First-principles data

crystal, case, theory, remark, result
AlCl₂I on Al/Co-terminated CoAl(110), -, rev-vdW-DF2, "a pose with a barely broken bond is lower; some starts fell apart, so it may be short-lived", minimum adsorbate–surface Al–Co distance 2.31 Å; shortest Al(adsorbate)–Al(surface) bond length 2.98 Å; minimum adsorbate–surface Cl–Al distance 2.75 Å; minimum adsorbate–surface I–Co distance 2.62 Å; length of the longest Al-Cl bond within the adsorbed species 2.21 Å; length of the Al–I bond in the adsorbed state 2.84 Å
"AlEt3 adsorbed on bare CoSi2(111), ending in a Si-Co-Si trilayer", "adsorbed without dissociation, 0.91/nm²", rev-vdW-DF2, "at best metastable, as a reacted form is lower in r2SCAN+rVV10", shortest Al-Co bond length between adsorbate and surface 2.58 Å